{"formula": "hydroxylated m-HfO2(-111) surface with terminal OH, bridging OH and H2O coverages of 2.3, 2.3 and 2.3 nm⁻²", "case": "surface O atom (bonded to 3 Hf; 2.2 Å below the surface's top heavy atom; one of 6 alike)", "xc": "PBEsol ΔSCF on r²SCAN+rVV10 geometries", "remark": "its lab check passed, but had no case like this", "O 1s CEBE (vs. vacuum, calibrated to one measured line) [eV]": 534.46, "binding energy offset of the oxygen 1s photoemission peak from the substrate's own peak [eV]": -0.43}